Compound, Space group, Case, Theory, Remark, Bulk modulus [GPa]
K2TeO2F4, I4/m, on the lattice of Rb2TeO2F4, r2SCAN, -, 9
Sn2PtSe6, P-3m1, -, rev-vdW-DF2, -, 39
Al3Ti4, P6/mmm, -, EAM (force field), doubtful: it relaxed to a cell whose proportions differ from the given one's by over 8%, 122
HfIrCu, Cmcm, -, PBEsol, -, 201
Cu4GaY, Cmmm, -, PET-OMat-S (machine-learned potential), -, 101
Ag3Ni2Sc3, P-62m, -, r2SCAN, -, 100
PtSn4, P3_121, -, r2SCAN, -, 72
BCOs2, P-6m2, -, SevenNet-l3i5 (machine-learned potential), -, 372